| Formula | Symmetry | Case | Method | Result |
|---|---|---|---|---|
| tetragonal Pd₈Mn | I4/mmm | AFM, alternating (001) planes | HSE06 | net spin moment 0.00 μ_B/atom |
| hexagonal LiPdSr₂As₂ | P6̄m2 | - | N12-SX | theoretical energy band gap 0.00 eV |
| trigonal RuCrMo₂N₄ | P3̄m1 | - | optB88-vdW | V/N 9.7 Å³ per atom |
| monoclinic Ta₂Cr₂C₃ | C2/m | - | HSE03 | theoretical energy band gap 0.00 eV |
| rhombohedral CoFe₆ | R3̄m | - | r2SCAN | aggregate compressional wave velocity VP 5.894 km/s; S-wave velocity of the polycrystalline material 3.002 km/s; θD^el 442.9 K |
| rhombohedral Sc₂PAs | R3̄m | - | r2SCAN | elastic tensor component C33 167.3 GPa; elastic tensor component C44 76.62 GPa; Poisson's ratio from the Hill-averaged bulk and shear moduli 0.226; aggregate compressional wave velocity VP 6.664 km/s; S-wave velocity of the polycrystalline material 3.964 km/s; θD^el 483.7 K |
| trigonal Ge₉Si₇ | P3m1 | - | r2SCAN | formation energy from the elements 0.02 eV per atom |
| tetragonal TiSc₂Mg₂ | I4/mmm | shear strain of +1.5% between the [001] and [110] directions | MVS | electronic density of states near the Fermi level (within about 0.2 eV) 0.599 states/eV per atom |
| cubic Ir₆TiZr | Fm3̄m | uniaxially strained by +0.8% along [001] | revTPSS | electronic density of states near the Fermi level (within about 0.2 eV) 0.730 states/eV per atom |
| cubic AlCuBaH₆ | F4̄3m | - | PET-MAD-S 1.6 (machine-learned potential) | lowest q = 0 optical phonon frequency ν_opt (minus sign if imaginary) 59.47 cm⁻¹ |
| monoclinic Zn₂Cd₂Se₃Te | C2 | (001) in-plane biaxial strain of +1%, no out-of-plane cell relaxation | HSE06 | theoretical minimum direct energy gap 1.625 eV; mh* (harmonic average over directions) 0.268 m_0; total energy per atom referenced to zero strain 1.559 meV atom⁻¹; direction-averaged in-plane stress σip (positive for tension) 1.134 GPa |
| trigonal W₂S₃Se | P3m1 | - | r2SCAN+D3(BJ) | V/N 18.8 Å³ per atom |